Simulation summary

solid Cu2(C12H30N5Si2)2 (C12H30N5Si2 has SMILES CN(C)C(=N[Si](C)(C)C)N=C([N-][Si](C)(C)C)N(C)C), molecular crystal, space group C2/c, 2 formula units per primitive cell by rev-vdW-DF2 => density 1.306 g/cm³, unit-cell length along the unique axis 15.574 Å
the aqueous cleavage of the Si-O bond of Si(OH)3-OH by NH3, 3 further explicit waters, etchant at 1 mol/L, associative path by DLPNO-CCSD(T)/CBS//B3LYP-D4 plus ωB97M-V/SMD solvation (remark: this method missed its lab check; the change with temperature is unreliable) => log₁₀(k$_{TST}$/s⁻¹) per bond (80 °C, [etchant] = 1 M) -6.6
wurtzite Al0.75Sc0.25N with Ga on 8.33% of the cation sites, (0001) film at +3% biaxial strain, one quasi-random Al32Sc12Ga4N48 cell by r2SCAN+rVV10 => volume per cation site 23.18 Å³, axial ratio c/a 1.463, mean wurtzite internal parameter u 0.4054, mean in-plane stress (tensile positive) 9.1 GPa
MoO2 adsorbed on Mo(321) by rev-vdW-DF2 => ΔZPVE on adsorption 0.04 eV, net Bader charge of the adsorbate -1.56 e, adsorption-induced work function change at a coverage of one adsorbate per 1.11 nm² 0.03 eV, upper end of the adsorbate's harmonic vibrational spectrum 538 1/cm
a-InGaZnO (In:Ga:Zn = 3:1:2), H atom (of a hydroxyl; nearest O at 0.987 and 1.75 Å; its O has Zn at 2.01 Å (which has 4 O), Ga at 2.04 Å (5 O), Zn at 2.23 Å (5 O)) at interstitial H (charge +1; as a hydroxyl; nearest metals In at 2.5 Å, Zn at 2.5 Å, Zn at 2.5 Å, Ga at 2.7 Å and Ga at 3.0 Å) by r²SCAN (remark: such values missed their lab check, which had only other elements; a learned potential made the glass) => electric quadrupole coupling constant C_Q of the ²H nucleus 0.224 MHz, EFG tensor asymmetry 0.09
TiAs in P6$_3$/mmc, relaxed using the r2SCAN functional by r2SCAN + spin-orbit coupling => product of bulk resistivity and electron mean free path for current along a, with constant mean free path 21.2 ×10⁻¹⁶ Ω m², (ρ₀λ)_c, constant mean free path 32.8 ×10⁻¹⁶ Ω m², ρ·λ (constant-MFP model, with ρ taken as 3/Tr σ) 24.0 ×10⁻¹⁶ Ω m²
interstitial Ru atom in organosilicate glass (SiCOH) with one methyl per three Si atoms, net charge +2, Fermi energy at midgap, cell average over ground-state sites by HSE06 on r2SCAN geometries (remark: not checked against measurements; the glass is a bond-switching model) => solution energy relative to a free Ru atom 0.55 eV
gaseous Nb(OMe)3, name: trimethoxoniobium by ωB97X-D3(BJ) => q$_{Hirshfeld}$(Nb) 0.52 e, Hirshfeld charge per OMe ligand -0.17 e
am-In$_2$O$_3$, In atom (bonded to 5 O; 3.16 Å from the defect) at an O vacancy holding two H (charge 0; as two H on metals; the missing O was bonded to 4 In; nearest metals In at 2.1 Å, In at 2.4 Å, In at 2.7 Å, In at 2.8 Å and In at 3.5 Å) by LAK on r2SCAN geometries (remark: such values missed their lab check, which had only other elements; a learned potential made the glass; includes a lasting rearrangement of the glass) => ¹¹⁵In quadrupolar coupling constant C_Q 251 MHz
gaseous GeH3(SiMe3), name: (trimethylsilyl)germane by ωB97M-V//ωB97X-D3(BJ) => VIE 9.44 eV
CoSi$_2$ in Fm$\bar{3}$m, S at the Co position (S$_{\mathrm{Co}}$) by r²SCAN (remark: not checked against measurements) => formation energy relative to the most stable S site in the extreme Co-rich limit, where a native defect has zero formation energy 0.72 eV, formation energy relative to the most stable S site in the extreme Si-rich limit, where a native defect has zero formation energy 0.00 eV, E$_f$ − E$_f$,min for S sites at mid-range chemical potentials 0.01 eV
surface reaction CCHCH$_2$CHC_ads → CCHCHCHC_ads + H_ads on single-crystal Ir(111) by RPBE//rev-vdW-DF2 (remark: not checked against measurements) => surface reaction energy ΔE, each adsorbate in its own cell 0.14 eV
gas-phase DEA reaction GeCl$_3$I + e⁻ → GeCl$_3$⁻ + I by ωB97M-V//ωB97X-D3(BJ) (remark: not checked against measurements) => thermochemical threshold at 0 K -1.45 eV
Al substituting for Ru at the Σ9 (221)[1-10] symmetric tilt grain boundary in CsCl-type RuAl, 3.75 solute atoms per nm² by LAK + Landauer transport (remark: the same calculation in r2SCAN missed its lab check on pure metals' clean boundaries; may not be converged) => added area-specific resistance vs. the undoped boundary 1.05 fΩ m², AR 1.95 fΩ m², average reflection probability R 72.8 %, area-normalised Landauer conductance, G/A 0.3738 ×10¹⁵ S/m²
O vacancy near the amorphous SiO$_2$/amorphous InGaZnO$_4$ interface, 1.6 Å into the amorphous SiO2 from interface 1, total charge 0, reaction: the O vacancy + H2 → 2 H on its cations by r2SCAN+rVV10 (remark: one path at one site in one model; the bonds that change differ from those named; may include a change elsewhere in the stack; not checked against measurements) => initial-state energy relative to the isolated neutral site and gas-phase H$_2$ -0.13 eV, apparent reaction barrier measured from the isolated neutral site and gaseous H$_2$ 1.50 eV, ΔE$_{FS}$ vs. neutral site + H$_2$(g) -0.55 eV
S-covered Al(110) at a coverage of 13.3 S atoms/nm², starting from the clean surface, reaction H2S(g) → S(surface) + H2(g), 0.90 nm² slab cell by r2SCAN+rVV10 (remark: this method missed its lab check; a rebuilt layer, which a real surface needn't reach) => integral reaction energy at this coverage, averaged from zero coverage -1.88 eV
gas-phase DEA reaction MoFCl$_4$ + e⁻ → MoFCl$_3$⁻ + Cl by ωB97M-V//ωB97X-D3(BJ) (remark: not checked against measurements) => thermochemical threshold at 0 K -0.84 eV
amorphous HfO2 with 6.7 OH per nm², after adsorbing 3.3 HF per nm², removal of one surface atom as H2O(g), 1.20 nm² cell by HSE06//r2SCAN+rVV10 (remark: not checked against measurements; a rebuilt layer, which a real surface needn't reach; an upper bound; one patch of a glass that a learned potential made) => energy required for removal at the least strongly held site found, any ligands being taken from the surface 0.65 eV
melt-quenched amorphous InGaZnO$_4$ (quench rate 270 K/ps), In atom (with a share of the trapped electrons; neighbours O at 2.06, 2.15 and 2.63 Å; nearest metal In at 2.83 Å; 3.51 Å from the defect) at an O vacancy holding one H (charge -1; as H on metal; the missing O was bonded to 2 In, 1 Ga and 1 Zn; nearest metals Ga at 1.8 Å, Zn at 1.9 Å, In at 2.3 Å, In at 3.5 Å and In at 3.6 Å) by HSE06 ΔSCF on r2SCAN geometries (remark: not checked against measurements; a learned potential made the glass; metals trap two of the electrons, and in HSE06 such forms are almost never as stable as charge +1; includes a lasting rearrangement of the glass; without the cell's charged background, about 0.2 eV higher per unit of positive charge) => core-electron binding energy shift ΔCEBE of In 3d from the In mean in the defect-free film 0.05 eV
(101) surface of α-cristobalite SiO$_2$ with a single-silanol density of 4.9 nm⁻², C atom (in C10H24MoN3; bonded to 3 H and C; one of 6 alike) of the adsorbed product of the step O-H* + Mo(NtBu)2(NMe2)2 → O-Mo(NtBu)2(NMe2)* + HNMe2, adsorbate coverage of 0.61 per nm² by HSE06 ΔSCF on r2SCAN+rVV10 geometries (remark: its lab check passed, but had no case like this; the product may have lower forms) => binding energy E$_b$ of the carbon 1s level with respect to the vacuum level of the surface without adsorbates (calibrated to one measured line) 289.99 eV
coincidence interface of Ir(111) with Si-terminated 3C-SiC(111), 4:3 surface unit cells, twist angle 30°, in-plane strain in SiC of 1.9% and 1.9% by r²SCAN (remark: an idealized interface) => nearest-neighbour Ir–C distance across the interface 2.82 Å, nearest-neighbour Ir–Si distance across the interface 2.41 Å
H/Si(111) (1 ML, one H on each top Si), O atom (in Cl2HMoO2; bonded to Mo) of reacted MoO2Cl2 (split into Cl2MoO (on H and Si) and O (on Si)), adsorbate coverage of 0.87 per nm² by HSE06 ΔSCF on r2SCAN+rVV10 geometries (remark: not checked against measurements; other products may be lower; less sure, as electrons probably drifted into a level that the hole pulls down) => O 1s XPS chemical shift referenced to the O atom bonded to Mo in the free MoO$_2$Cl$_2$ molecule -2.86 eV
clean Re(0001) surface, etch step CH3Cl(g) → CH3 (on 3 Re) + Cl (on 3 Re) (CH3Cl breaking its C-Cl bond), 1.05 nm² slab cell by r2SCAN+rVV10 => ZPE correction to the activation energy from the adsorbed state -0.10 eV, difference in zero-point vibrational energy between the transition state and the separated reactants -0.07 eV, ZPE correction to E$_{ads}$ before reaction 0.03 eV, zero-point correction to ΔE$_r$, infinitely separated reactants to product -0.07 eV
alpha-Si$_3$N$_4$ in P31c, Mn interstitial (Mn$_{\mathrm{i}}$), under the most favourable growth conditions for the dopant, Δμ_Mn = -0.26 eV relative to the elemental phase by r2SCAN with HSE06 band edges (remark: a lower state may be missing; not checked against measurements) => formation energy at the VBM for charge state +2 -3.17 eV, formation energy at the VBM for charge state +1 0.20 eV, formation energy at the VBM for charge state 0 4.68 eV, formation energy at the VBM for charge state -1 10.04 eV, formation energy at the VBM for charge state -2 15.48 eV, E$_{form}$ (E$_F$ at midgap) 2.97 eV